DFT results

## amorphous SiO2, one Cl2 molecule
transition-state theory on rev-vdW-DF2 on r2SCAN+rVV10 geometries results
remark: not checked against measurements; a learned potential made the glass; uncertain by an order of magnitude or more; a real film may be far more permeable
log10 of the permeability in mol/(m s Pa) (dilute gas, 200 °C, median over 5 cells): -31.5
log10 of the permeability in mol/(m s Pa) (dilute gas, 400 °C, median over 5 cells): -26.9
log10 of the permeability in mol/(m s Pa) (dilute gas, 900 °C, median over 5 cells): -22.1

## amorphous silicon oxycarbide with 9% C and no H (modelled as Si42C10O64), one CH4 molecule
transition-state theory on PBE0-D3(BJ) on r2SCAN+rVV10 geometries results
remark: not checked against measurements; the glass is a bond-switching model; may hold only below about 10^5 Pa; uncertain by an order of magnitude or more; a real film may be far more permeable
log10 of the permeability in mol/(m s Pa) (dilute gas, 25 °C, median over 5 cells): -35.7

## Si44N62H26 model of a-SiN:H with 20% hydrogen content, one HF molecule
transition-state theory on r2SCAN on r2SCAN+rVV10 geometries results
remark: not checked against measurements; the glass is a bond-switching model; for the intact gas, which may also react with the glass; may be too low, as a cell with no path isn't counted; uncertain by an order of magnitude or more; a real film may be far more permeable; in some cells one of the path's saddles is unconfirmed, so the barrier may be too low
log10 of the permeability in mol/(m s Pa) (dilute gas, 200 °C, median over 3 cells): -19.4
log10 of the permeability in mol/(m s Pa) (dilute gas, 400 °C, median over 3 cells): -18.2

## amorphous SiCN:H dielectric whose H atomic fraction is 39% (represented by Si36N22C28H54), one CH4 molecule, at the bottleneck of one simulation cell, centered 1.97 Å from the nearest atom of the unperturbed glass, shortest guest–host contact H···H 1.70 Å
transition-state theory on r2SCAN+rVV10 results
remark: not checked against measurements; the glass is a bond-switching model; uncertain by an order of magnitude or more; a real film may be far more permeable
log10 of the permeability in mol/(m s Pa) (that cell's, dilute gas, 25 °C): -28.7
log10 of the permeability in mol/(m s Pa) (that cell's, dilute gas, 200 °C): -23.7
log10 of the permeability in mol/(m s Pa) (that cell's, dilute gas, 400 °C): -21.2